Task: estimate the r2SCAN+rVV10 result for a C atom (bonded to 3 H and In; C-In 2.19 Å) of intact adsorbed InMe3 on bare monoclinic ZrO2(-111) (coverage 0.75 per nm²).
Answer: shortest bond length C-H 1.09 Å, longest bond length C-H 1.10 Å and height above the adsorbate-free surface's top heavy atom 1.8 Å

Q: What does r2SCAN+rVV10 give for a C atom (in C2H5; bonded to 3 H and C) of reacted AlEt3 (split into C4H10Al (on Ga and O) and C2H5 (on Ga)) on bare (010) face of beta-Ga2O3 (adsorbed at an areal density of 0.73/nm²) (remark: the surface is metastable, as it has a lower form; other products may be lower)?
A: The shortest bond length C-H is 1.09 Å, the longest bond length C-H is 1.11 Å, the bond length C-C is 1.53 Å and the height above the adsorbate-free surface's top heavy atom is 2.1 Å.